Computed values

compound & case & method & remark & zero-phonon energy for electron capture at a centre of charge +3 [eV] & reorganisation energy λ for electron capture by a centre of charge +3 [eV] & ⟨ħω⟩ (e⁻ capture, initial q = +3) [meV] & lower limit on the Huang–Rhys factor for electron capture by a center of charge +3 & classical barrier for nonradiative electron capture in the +3 charge state [eV] & PL peak position for radiative electron capture by the +3 charge state [eV] \\
\hline
β-Ga$_2$O$_3$ & Au at an interstitial site & r2SCAN with HSE06 band edges & further charges may be stable & 2.96 & 1.95 & 45 & 43.5 & 0.13 & 1.01 \\